Simulation summary

We ran r2SCAN on a neutral Pd-site vacancy (V_Pd) (next to 8 Pd and 4 Zn) in palladium zinc arsenide (Pd₈Zn₂As) [Immm, orthorhombic] (33-atom cell, from the pure elements) and found that its defect formation energy is 0.72 eV.

When Mg replacing Ag (Mg_Ag) (site 1 of 3) in intermetallic Sc₆IrAg₅ [Immm, orthorhombic] (1 in 10) is calculated with SG4, the density of states within about 0.4 eV of the Fermi level is 0.829 states/eV per atom.

We ran SG4 on a neutral Pt self-interstitial (Ptᵢ) in intermetallic Ba₆IrPtAu₂ [R3, rhombohedral] (30-atom cell, from the pure elements) (remark: doubtful: it includes the strain energy of another functional's geometry) and found that its defect formation energy is -0.66 eV.

We ran r²SCAN+rVV10 on Ge replacing Sb (Ge_Sb) in francium manganese antimonide (FrMnSb) [P4/nmm, tetragonal] (1 in 8) and found that its substitution energy is 1.52 eV.

We ran r2SCAN on the (001) surface plane of nickel telluride (Ni₈Te) [I4/mmm, tetragonal] (5.4 Å film) and found that its work function is 4.77 eV.

When the (101) surface of Mg2Sc2Ir4B [I4/mmm] (18.7 Å film) is calculated with HSE06 (remark: doubtful: it includes the strain energy of another functional's geometry), the surface energy is 1.68 J/m2.

We ran PET-OMat-S (machine-learned potential) on a neutral Ca vacancy in Sr2CaIr [Pnma] (32-atom cell, from the pure elements) and found that its defect formation energy is 1.88 eV.

We ran LDA on ScPo [P63/mmc] (remark: doubtful) and found that its mean Fermi velocity is 2.902 10⁵ m/s.

We ran PBEsol on hafnium telluride (HfTe) [P-6m2, hexagonal] and found that its energy of formation is -0.75 eV/atom.

When intermetallic LaYAgZn(110) surface [P4mm, tetragonal] (5.1 Å film) is calculated with EV93, the density of states within about 0.2 eV of the Fermi level is 1.391 states/eV per atom.

When Br replacing Se (Br_Se) (site 3 of 3) in Zn₄Mg₂S₃Se₃ [Pm, monoclinic] (1 in 6) is calculated with PBEsol, the substitution energy is 1.33 eV.

When Al replacing Sn (Al_Sn) in SnZrS₂Se₂ [P-1, triclinic] (1 in 4) is calculated with r²SCAN+rVV10, the substitution energy is -0.67 eV.

When the (001) surface of TiNiAl2 [Cmcm] (15.6 Å film) is calculated with mBEEF, the density of states within about 0.2 eV of the Fermi level is 0.642 states/eV per atom.

When a neutral Pd-site vacancy (V_Pd) (site 1 of 3) in lanthanum palladium aluminum silicide (La₂Pd₄Al₃Si) [P-4m2, tetragonal] (30-atom cell) is calculated with r2SCAN, the mean outward shift of the defect site's first shell of neighbours is -0.192 Å and the largest shift of a host atom is 0.225 Å.

When a neutral Pt-site vacancy (V_Pt) (site 1 of 3) in intermetallic Ca₂Pt₄AuSn₃ [P-4m2, tetragonal] (30-atom cell, from the pure elements) is calculated with r²SCAN+rVV10, the defect formation energy is 1.41 eV.

When intermetallic TiZnGa(11-20) surface [P-6m2, hexagonal] (16.7 Å film) is calculated with r²SCAN+SOC, the density of states within about 0.2 eV of the Fermi level is 0.480 states/eV per atom.